SevenNet-l3i5+D3(BJ) (machine-learned potential) gives NiAs-type BaO (-1.6% uniaxial strain along [1-100]) a strain energy of 1.327 meV/atom and a uniaxial tensile stress (negative in compression) of -1.260 GPa.
GFN1-xTB (tight binding) predicts that Ge3Si (Pmn21) (+1.5% uniaxial strain along [001]) has a strain energy of 1.642 meV/atom and a uniaxial tensile stress (negative in compression) of 1.480 GPa.
r2SCAN0 gives Cd2MgSe3 (P3m1) (+3% uniaxial strain along [1-100]) (remark: doubtful: it includes the strain energy of another functional's geometry) a strain energy of 2.781 meV/atom.
PET-MAD-S 1.6 (machine-learned potential) gives Ni2CuSn (Fm-3m) (-1.2% uniaxial strain along [111]) a strain energy of 1.417 meV/atom and a uniaxial tensile stress (negative in compression) of -2.991 GPa.
BLYP gives ordered PbS₀.₅Se₀.₅ (P4/mmm) (+3% uniaxial strain along [001], other dimensions held) a strain energy of 7.339 meV/atom and a uniaxial tensile stress (negative in compression) of 2.445 GPa.
GGA-PBE gives RuZrN₂ (R3̄m) (-2% biaxial strain in the (0001) plane) a strain energy of 17.58 meV/atom and an average in-plane stress (tensile positive) of -13.32 GPa.
r²SCAN predicts that 3C-SiC (-1.5% uniaxial strain along [110]) has a strain energy of 3.762 meV/atom and a uniaxial tensile stress (negative in compression) of -7.583 GPa.
PET-OMat-S (machine-learned potential) predicts that GaInPAs (Cm) (+3% biaxial strain in the (001) plane, other dimensions held) has a strain energy of 18.22 meV/atom and an average in-plane stress (tensile positive) of 3.624 GPa.
PET-OMAD-S (machine-learned potential) predicts that AgAu₅ (P2/m) (-1.2% biaxial strain in the (001) plane) has a strain energy of 2.502 meV/atom and an average in-plane stress (tensile positive) of -2.098 GPa.
PET-OMAD-S (machine-learned potential) gives Pb₃CdTe₄ (Pm3̄m) (+0.8% biaxial strain in the (001) plane) a strain energy of 1.489 meV/atom and an average in-plane stress (tensile positive) of 0.917 GPa.
LDA gives SrPbTi2O6 (P4/mmm) (+2% biaxial strain in the (001) plane, other dimensions held) a strain energy of 12.72 meV/atom and an average in-plane stress (tensile positive) of 8.724 GPa.
PBE+D3 predicts that ordered AlP₀.₅Sb₀.₅ (P4̄m2) (+1.2% uniaxial strain along [100]) has a strain energy of 1.041 meV/atom and a uniaxial tensile stress (negative in compression) of 1.142 GPa.
PBE+D3(BJ) predicts that Sn₄ZrS₁₀ (P3̄m1) (+1.6% biaxial strain in the (0001) plane) has a strain energy of 5.045 meV/atom and an average in-plane stress (tensile positive) of 2.261 GPa.
r²SCAN predicts that GaYN₂ (P3m1) (-1.2% biaxial strain in the (0001) plane) (remark: doubtful: it includes the strain energy of another functional's geometry) has a strain energy of 3.558 meV/atom.
GGA-PBEsol gives ordered InP₀.₇₅As₀.₂₅ (Cm) (+1% biaxial strain in the (001) plane) a strain energy of 1.668 meV/atom and an average in-plane stress (tensile positive) of 1.025 GPa.
GGA-PBE predicts that SnTiBa₂O₆ (P4/mmm) (-1.6% biaxial strain in the (100) plane) has a strain energy of 6.809 meV/atom and an average in-plane stress (tensile positive) of -5.135 GPa.
PET-OMAD-S (machine-learned potential) predicts that Cs (Im-3m) (-2.4% uniaxial strain along [001], other dimensions held) has a strain energy of 1.160 meV/atom and a uniaxial tensile stress (negative in compression) of 0.049 GPa.
CHGNet 0.3.0 (machine-learned potential) gives a sheet of MoSeTe (+3.6% biaxial strain in its plane) a strain energy of 15.90 meV/atom and an average in-plane stress σ2D (+ tensile, − compressive) of 1.816 N/m.
rev-vdW-DF2 predicts that Sn2SbS2I3 (Cmcm) (+1% biaxial strain in the (010) plane) has a strain energy of 1.215 meV/atom and an average in-plane stress (tensile positive) of 0.664 GPa.
GGA-PBEsol predicts that MnLiSeTe (Cm) (+3% uniaxial strain along [100], other dimensions held) (remark: doubtful) has a strain energy of 4.116 meV/atom.
r²SCAN gives LuCsC₂O₆ (C2/c) (+1% uniaxial strain along [100]) a strain energy of 0.095 meV/atom and a uniaxial tensile stress (negative in compression) of 0.353 GPa.
GGA-PBEsol predicts that ordered Hf₀.₅Zr₀.₅O₂ (Pmmn) (+3% uniaxial strain along [010], other dimensions held) has a strain energy of 11.46 meV/atom and a uniaxial tensile stress (negative in compression) of 10.68 GPa.
rev-vdW-DF2 gives SnGeSSe (Pmc2₁) (+1.5% uniaxial strain along [001], other dimensions held) a strain energy of 0.864 meV/atom and a uniaxial tensile stress (negative in compression) of 0.875 GPa.
PET-OMAD-S (machine-learned potential) predicts that ZrGeO₄ (Pmn2₁) (+3% biaxial strain in the (100) plane, other dimensions held) has a strain energy of 25.50 meV/atom and an average in-plane stress (tensile positive) of 11.33 GPa.
PET-OMAD-S (machine-learned potential) gives Ba3ZrTi2O9 (Cmmm) (+0.8% uniaxial strain along [100]) a strain energy of 0.674 meV/atom and a uniaxial tensile stress (negative in compression) of 2.032 GPa.
GGA-PBE gives a nanosheet of ordered MoSe₀.₅Te₁.₅ (+0.5% uniaxial strain along a shortest lattice vector) a strain energy of 0.171 meV/atom and a uniaxial stress (tension positive) of 0.413 N/m.
rev-vdW-DF2 gives YGe2SbTe5 (P3m1) (-0.75% biaxial strain in the (0001) plane) a strain energy of 0.867 meV/atom and an average in-plane stress (tensile positive) of -0.594 GPa.
MACE-MPA-0 (machine-learned potential) gives BiSnMn (Fmmm) (-2.25% biaxial strain in the (010) plane, other dimensions held) a strain energy of 8.986 meV/atom and an average in-plane stress (tensile positive) of -3.034 GPa.
PET-OMat-S (machine-learned potential) gives ordered CoGe₀.₅Si₀.₅ (P2₁) (-0.5% uniaxial strain along [001]) a strain energy of 0.195 meV/atom and a uniaxial tensile stress (negative in compression) of -1.111 GPa.
r²SCAN predicts that Sn4S3Se2Te3 (Pm) (-3.6% uniaxial strain along [010]) (remark: doubtful: it includes the strain energy of another functional's geometry) has a strain energy of 12.59 meV/atom.
GGA-PBE predicts that Au₆PdPt (P4/mmm) (+2.4% biaxial strain in the (001) plane, other dimensions held) (remark: doubtful) has a strain energy of 18.06 meV/atom.
GGA-PBE predicts that MgS₂ (R3̄m) (+1.5% shear strain between [0001] and [1-100]) has a strain energy of 0.355 meV/atom and a τ of 0.352 GPa.